First-principles data

wurtzite AlN (P63mc), at 12 GPa by DFT (PBEsol) -> electron effective mass m* 0.31 m_e
MgZnSi2N4 (No. 4), +0.8% uniaxial strain along [100] by DFT (PBEsol) -> electron effective mass m* 0.35 m_e
Sr2HfTiO6 (Amm2), +1% biaxial strain in the (001) plane by DFT-LDA -> electron effective mass m* 2.05 m_e
In2SeS (No. 164), -0.5% biaxial strain in the (0001) plane by PBEsol+D3(BJ) -> electron effective mass m* 0.09 m_e
NaYF4 (R-3m) by revTPSS -> electron effective mass m* 0.56 m_e
LiBiNF (R3m) by r²SCAN+D3(BJ) -> electron effective mass m* 0.66 m_e
SrPbTi2O6 (No. 123) by DFT (PBE) (remark: doubtful) -> electron effective mass m* 0.65 m_e
Cd5S4Se (No. 160) by LAK -> electron effective mass m* 0.17 m_e
Cu2GaAlO4 (P-3m1) by r2SCAN meta-GGA -> electron effective mass m* 0.56 m_e
β-trisilicon tetranitride, -0.75% biaxial strain in the (10-10) plane by GFN1-xTB (tight binding) -> electron effective mass m* 1.24 m_e [measured: Si3N4 (amorphous): electron mass 0.5 m_e (film, approximate value)]
SiGe5N8 (Pm), +2.4% biaxial strain in the (001) plane, other dimensions held by DFT-LDA -> electron effective mass m* 0.27 m_e
YInGa2O6 (No. 146) by DFT (PBEsol) -> electron effective mass m* 0.27 m_e
Zr2GeSiO8 (No. 35), on the lattice of Zr2TiSiO8 by mBJ (remark: doubtful) -> electron effective mass m* 2.21 m_e
SbBN2 (No. 164) by DFT-LDA (remark: doubtful) -> electron effective mass m* 0.66 m_e
disodium molybdate (No. 227) by LAK -> electron effective mass m* 4.78 m_e
hydrogen chloride (No. 107), at 3 GPa by r²SCAN+D3(BJ) -> electron effective mass m* 0.57 m_e
Sr2PbZrO6 (No. 225) by r2SCAN meta-GGA -> electron effective mass m* 0.38 m_e
marcasite-type RuAs2 (Pnnm), +1.5% uniaxial strain along [010], other dimensions held by DFT (PBE) -> electron effective mass m* 0.75 m_e
hafnium titanate (No. 115) by mBJ (remark: doubtful) -> electron effective mass m* 1.71 m_e
CdZnSiGeO6 (No. 146) by DFT (PBE) -> electron effective mass m* 0.27 m_e
WMoO6 (No. 103), +0.75% uniaxial strain along [001] by DFT (PBEsol) (remark: doubtful) -> electron effective mass m* 0.24 m_e
ScInN2 (No. 123), +1.5% uniaxial strain along [001] by DFT (PBEsol) -> electron effective mass m* 0.12 m_e
Mo2STe3 (No. 44), +1% biaxial strain in the (010) plane, other dimensions held by r²SCAN+rVV10 -> electron effective mass m* 0.60 m_e
corundum (aluminum(III) oxide), -1.2% biaxial strain in the (0001) plane by optB88-vdW -> electron effective mass m* 0.38 m_e
H-lanthanum orthoborate, -2% uniaxial strain along [001] by DFT (PBE) -> electron effective mass m* 2.79 m_e
Li2Si2O5 (Ccc2), +3% biaxial strain in the (001) plane, other dimensions held by GLLB-SC -> electron effective mass m* 0.60 m_e
moschelite (HgI) (I4/mmm) by DFT-LDA -> electron effective mass m* 0.15 m_e
Ba2ZrTiO6 (P4/mmm), +1% uniaxial strain along [001] by DFT (PBEsol) (remark: doubtful) -> electron effective mass m* 0.67 m_e
B4PN3 (No. 215) by WC -> electron effective mass m* 0.35 m_e
alpha-plumbous oxide, +1.5% biaxial strain in the (001) plane by rev-vdW-DF2 -> electron effective mass m* 0.31 m_e
calcite-type manganous carbonate, -1.5% biaxial strain in the (10-10) plane by DFT (PBE) -> electron effective mass m* 1.55 m_e
TiSnS4 (P-3m1) by PBE+D3(BJ) (remark: doubtful: the gap is so narrow that the bands may be inverted) -> electron effective mass m* 0.67 m_e